Simulation summary

Calculations on an O atom (bonded to 2 In and 2 Zn at 1.93 to 2.27 Å) in amorphous oxide of In and Zn in the atomic ratio 1:1 (defect-free, melt-quenched sample 4) with r2SCAN with semicore states (remark: such values missed their lab check; a learned potential made the glass) yield a quadrupole coupling C_Q of ¹⁷O of -1.01 MHz.
With rev-vdW-DF2, we obtain for the band of the Si-H stretch of SiH bonded to three Si (one mode per cell) at the reacting site after the step SiH4(g) → SiH3* + H* (at the two atoms of one dimer (bare Si and bare Si)) on adsorbate-free Si(001)-(2x1) (cell area 2.4 nm²) (remark: not checked against measurements; the product may have lower forms) an infrared intensity (per cell, field normal to the surface) of 9.7 km/mol.
Calculations on BAs (F-43m) (in shear on (111) along [11-2], other stresses relaxed) with PBEsol yield a true shear stress (at 1.4% shear strain) of 1.59 GPa, a true shear stress (at 3.5% shear strain) of 3.86 GPa, a true shear stress (at 7% shear strain) of 7.33 GPa, a true shear stress (at 10.5% shear strain) of 10.3 GPa, a true shear stress (at 14% shear strain) of 12.5 GPa and a true shear stress (at 17.5% shear strain) of 14.2 GPa.
With HSE06-D3//r2SCAN+rVV10, we obtain for SiH4 adsorbed on the clean β-Si3N4(0001) surface (adsorbed as the whole molecule, 0.67 per square nanometre) (remark: not checked against measurements; the surface is metastable, as it has a lower form; at best metastable, as a reacted form is lower in r2SCAN+rVV10) an adsorption energy (negative if bound) of -1.09 eV.
With RPBE//rev-vdW-DF2, we obtain for the reaction SiCl* + H* → HCl* + Si* on Si-terminated tetragonal MoSi2(112) precovered with 7.3 Si per nm² (surface cell area 1.24 nm²) (remark: the barrier may be too high, as the path starts above the reactants' lowest state; the surface itself rearranges; the layer rearranges into a lower form than its reference; the search may have missed a lower arrangement of the layer) an energy of the transition state less that on the clean surface, both relative to the gas of 0.62 eV.
Calculations on interstitial O in amorphous In-Ga-Zn oxide (In:Ga:Zn = 3:1:1) (at a site where it rests at charge 0 as a peroxide ion, with O bonded to In at 2.11 Å, In at 2.11 Å, and O bonded to Zn at 2.06 Å, In at 2.15 Å) with HSE06 (remark: a learned potential made the glass; not checked against measurements, and a related check on crystals missed; the RPA puts such levels lower in energy; one site in one model) yield a transition level below conduction band (0/-2) of 0.80 eV.
With PBEsol, we obtain for wurtzite Al0.75Sc0.25N doped with Hf (12.5% of cation sites), charge-compensated by cation vacancies (4.17% of cation sites) (zero pressure, one Al28Sc12Hf6N48 SQS) (remark: not checked against measurements) a lattice constant a of 3.343 Å and a lattice constant c of 4.787 Å.
With harmonic transition-state theory on RPBE//rev-vdW-DF2, we obtain for the reaction Ta(N(CH3)2)4(NH2)* → Ta(HN(CH3)2)(N(CH3)2)3(NH)* on N-terminated ε-TaN(10-11) a log10 of the forward rate constant in s⁻¹ (200 °C) of 3.4, a log10 of the forward rate constant in s⁻¹ (300 °C) of 4.9, a log10 of the forward rate constant in s⁻¹ (400 °C) of 6.0 and a log10 of the backward rate constant in s⁻¹ (300 °C) of 0.4.